Calculated properties

DFT-PBEsol predicts that a (100)-oriented surface of GaAl₃BAs₅ [Imm2, No. 44] (7.7 Å thick film) has a surface formation energy of 0.74 J/m². WC gives the (11-20) surface of LuLaO2 [R-3m] (8.4 Å film) (remark: doubtful: it includes the strain energy of another functional's geometry) a surface formation energy of 1.71 J/m². WC gives a (0001)-oriented surface of IrCu₂ [P3̄m1, No. 164] (12.6 Å thick film) (remark: doubtful: it includes the strain energy of another functional's geometry) a surface formation energy of 1.95 J/m². r2SCAN+SOC predicts that a (100)-oriented surface of In₃GaAlSb₅ [Imm2, No. 44] (4.5 Å thick film) (remark: doubtful: it includes the strain energy of another functional's geometry) has a surface formation energy of 0.41 J/m². MACE-MPA-0 (machine-learned potential) gives the (110) surface of zircon-type ScAsO4 [I41/amd] (9.5 Å film) a surface formation energy of 0.73 J/m². EAM (force field) gives the (010) surface of Au5Ag [Cmmm] (12.4 Å film) a surface formation energy of 1.16 J/m². r2SCAN+D3(BJ)+SOC predicts that a (110)-oriented surface of Ir₂PdGa₃ [P4/mmm, No. 123] (8.2 Å thick film) has a surface formation energy of 1.87 J/m². DFT-r2SCAN gives a (0001)-oriented surface of In₂Te [P3̄m1, No. 164] (16.6 Å thick film) a surface formation energy of 0.30 J/m². DFT (LDA) gives a (110)-oriented surface of Zr₃S [I4̄, No. 82] (15.2 Å thick film) (remark: doubtful: it includes the strain energy of another functional's geometry) a surface formation energy of 1.78 J/m². DFT-PBEsol predicts that the (11-20) surface of Zr3NbAl2C2 [P3m1] (8.1 Å film) has a surface formation energy of 2.29 J/m². optB88-vdW predicts that a (112̄0)-oriented surface of InGaAsSb [P3m1, No. 156] (8.6 Å thick film) (remark: doubtful: it includes the strain energy of another functional's geometry) has a surface formation energy of 0.50 J/m². DFT-r2SCAN predicts that the (010) surface of Sr3Cd2P4 [C2/m] (8.6 Å film) has a surface formation energy of 0.86 J/m². DFT-PBEsol predicts that a (100)-oriented surface of Au₈InSn₂ [C2/m, No. 12] (7.4 Å thick film) has a surface formation energy of 0.61 J/m². MS-B86bl gives a (100)-oriented surface of YNi₂SiP [I4mm, No. 107] (7.7 Å thick film) (remark: doubtful: it includes the strain energy of another functional's geometry) a surface formation energy of 1.75 J/m². DFT-r2SCAN predicts that a (100)-oriented surface of HfTa₂N [P4/nmm, No. 129] (6.5 Å thick film) has a surface formation energy of 2.71 J/m². PBEsol+D3(BJ) gives a (112̄0)-oriented surface of Al₂BP₂As [P3m1, No. 156] (7.4 Å thick film) (remark: doubtful: it includes the strain energy of another functional's geometry) a surface formation energy of 1.19 J/m². DFT-PBEsol predicts that a (010)-oriented surface of Ti₄Mo₃ [Cm, No. 8] (7.9 Å thick film) has a surface formation energy of 2.56 J/m². DFT-PBEsol predicts that the (001) surface of YAl [Cmcm] (4.4 Å film) has a surface formation energy of 1.31 J/m². DFT-r2SCAN predicts that the (001) surface of Sc6FeZn5 [Immm] (20.6 Å film) has a surface formation energy of 1.40 J/m². DFT-PBEsol predicts that a (010)-oriented surface of high-pressure orthorhombic iron tetraphosphide (10.1 Å thick film) has a surface formation energy of 2.04 J/m². DFT-HSE06 gives a (010)-oriented surface of Ca₃Zn [Pnma, No. 62] (5.0 Å thick film) (remark: doubtful: it includes the strain energy of another functional's geometry) a surface formation energy of 0.54 J/m². PBEsol+D3 predicts that a (010)-oriented surface of CuI₂Br [P2₁/m, No. 11] (11.9 Å thick film) (remark: doubtful: it includes the strain energy of another functional's geometry) has a surface formation energy of 0.43 J/m². DFT (LDA) gives the (311) surface of Cu3Ge [Pm-3m] (11.0 Å film) (remark: doubtful: it includes the strain energy of another functional's geometry) a surface formation energy of 1.68 J/m². MACE-MPA-0 (machine-learned potential) gives the (11-20) surface of FeCo2Ni2 [R3m] (6.1 Å film) a surface formation energy of 2.47 J/m².